Calculations on CuNOF4 [C2/m] with r2SCAN+rVV10 yield a cell volume per atom of 11.7 Å³/atom. Calculations on the (10-14) surface of Rb3KLi2Fe2F12 [R3m] with r2SCAN yield a surface energy σ of 0.45 J/m². With HSEsol, we obtain for SrHg3Ti4O12 [Im-3] a cell volume per atom of 11.1 Å³/atom. With r2SCAN, we obtain for Bi2PoO2 [I4/mmm] a shear modulus of 34 GPa and a tensile modulus of 88 GPa. With r2SCAN, we obtain for SrCaSnSiO4I2 [P-1] a bulk modulus of 26 GPa. Calculations on Ag3Au3In [Cm] with r2SCAN yield a root-mean-square band velocity at EF of 12.27 10⁵ m/s. With G0W0 with spin-orbit coupling, we obtain for HgGe3Si4As2 [C2] a calculated energy gap of 1.19 eV. Calculations on La2BiV3O12 [P-1] with r2SCAN yield a mass density of 5.81 g cm⁻³ and an atomization energy per atom of 6.12 eV/atom. With the Bethe-Salpeter equation for an X-ray absorption spectrum (on r2SCAN's bands), we obtain for RbHfNOF6 [P3m1] an O K-edge XANES first-peak cross section (BSE) of 9.24 Mb. With r2SCAN, we obtain for Ir4ZnGa2Ge3 [P21212] a magnetic moment per atom of 0.00 μB per atom. Calculations on HfZrSe2 [P-6m2] with r2SCAN+rVV10 yield a mass density of 9.09 g cm⁻³, an energy relative to the most stable decomposition products of -1 meV per atom, an atomization energy per atom of 6.00 eV/atom and a density of states at the Fermi level of 0.07 per eV per atom. With r2SCAN, we obtain for the (10-11) surface of Zn3Ti4N7 [R3] a surface energy σ of 1.65 J/m². With r2SCAN+DMFT at 600 K with no U on the anions, we obtain for Ba3LaTi4O12 [R32] an optical spectral weight ratio SW_DMFT/SW_band (0.5 eV cutoff) of 83 %, a DMFT-calculated visible light transmission (VLT) through a 10 nm metal layer of 93 %, a share of incident solar energy absorbed by a flat surface in DMFT of 82 %, an α_DMFT(λ = 5000 nm) of 21.0 per μm, a DMFT reflectance at 5000 nm of 90 % and a band gap in the paramagnetic state (DMFT optics) of 0.0 eV. With r2SCAN, we obtain for NaBa2La2AsS4 [C2/m] a mass density of 4.34 g cm⁻³, an energy relative to the most stable decomposition products of 63 meV per atom and an atomization energy per atom of 4.90 eV/atom. Calculations on Mg2TiO3 [R-3m] with r2SCAN yield a lattice thermal conductivity κa at 300 K from r2SCAN BTE calculations of 42.61 W m⁻¹ K⁻¹, a b-axis lattice thermal conductivity at 300 K from the Boltzmann transport equation with r2SCAN of 42.61 W m⁻¹ K⁻¹, a lattice thermal conductivity along the c axis at 300 K (BTE, r2SCAN) of 22.37 W m⁻¹ K⁻¹, a phonon MFP at 50% of cumulative κL at 300 K from the Boltzmann transport equation with r2SCAN of 28.9 nm, an average LTC at 300 K excluding isotope scattering, from r2SCAN Boltzmann transport calculations of 41.73 W m⁻¹ K⁻¹ and a Γ_4ph/Γ_total of heat-carrying phonons at 300 K (r2SCAN, BTE) of 7.0 %. Calculations on Cu2Ge [Pnma] with r2SCAN yield a formation enthalpy of 0.12 eV/atom. With BSE on r2SCAN, we obtain for ClF [I4mm] a F K-edge XLD of 12.31 Mb and a redshift of the first fluorine K-edge peak from the conduction band onset by the Bethe-Salpeter equation of 6.6 eV. Calculations on the (105) surface of BaBe8As2P4 [Immm] with r2SCAN+rVV10 yield a surface energy σ of 0.80 J/m². With r2SCAN+U, we obtain for K2NiO2 [I4/mmm] a shear modulus of 16 GPa and a tensile modulus of 42 GPa. With r2SCAN+U, we obtain for MgNi(BO3)2 [R-3] a shear modulus of 102 GPa and a tensile modulus of 252 GPa. With r2SCAN, we obtain for AlWO4 [C2/m] (temperature: 300) a maximum directional lattice thermal conductivity at 300 K from the Boltzmann transport equation with r2SCAN of 47.13 W m⁻¹ K⁻¹, an average LTC at 300 K excluding isotope scattering, from r2SCAN Boltzmann transport calculations of 34.22 W m⁻¹ K⁻¹, a Γ_4ph/Γ_total of heat-carrying phonons at 300 K (r2SCAN, BTE) of 2.5 %, a phonon MFP at 50% of cumulative κL at 300 K from the Boltzmann transport equation with r2SCAN of 75.4 nm, a lattice thermal conductivity κa at 300 K from r2SCAN BTE calculations of 26.18 W m⁻¹ K⁻¹ and a b-axis lattice thermal conductivity at 300 K from the Boltzmann transport equation with r2SCAN of 47.13 W m⁻¹ K⁻¹. With r2SCAN, we obtain for the (100) surface of TiB2O5 [Amm2] (remark: may be polar) a surface energy σ of 1.38 J/m². Calculations on ZnTaNbO6 [P1] (gap: HSE06, wavelength: 589, thickness: 500) with r2SCAN with independent particles and HSE06's gap, where absorption reaches 1 per μm (remark: by direct transitions alone, 0.25 eV above the indirect gap) yield an absorption onset (α = 1 μm⁻¹) of 5.44 eV. Calculations on ThFeCoSi2 [I-4m2] with PBEsol yield a magnetic moment per atom of 0.00 μB per atom.